gaseous ZrCl4(PH3), name: tetrachloro(phosphine)zirconium by binary-encounter-Bethe (BEB) theory on G0W0 levels//ωB97X-D3(BJ) (remark: not checked against measurements) => electron-impact TICS at 100 eV 21.7 Å², electron-impact TICS at 200 eV 16.6 Å², electron-impact TICS at 500 eV 9.45 Å², electron-impact TICS at 1000 eV 5.65 Å²
gaseous [LiBr]2, name: lithium bromide dimer by binary-encounter-Bethe (BEB) theory on G0W0 levels//ωB97X-D3(BJ) (remark: not checked against measurements) => electron-impact TICS at 100 eV 11.4 Å², electron-impact TICS at 200 eV 8.27 Å², electron-impact TICS at 500 eV 4.56 Å², electron-impact TICS at 1000 eV 2.69 Å²